Calculated properties

Task: estimate the HSE result for CdGeNSr₂ [P2₁/m] (-1% biaxial strain in the (001) plane).
Answer: theoretical bandgap energy 0.00 eV

Q: What does HSEsol give for Eu₃HgSTe₃ [R3m]?
A: The maximum local spin moment is 6.959 Bohr magnetons.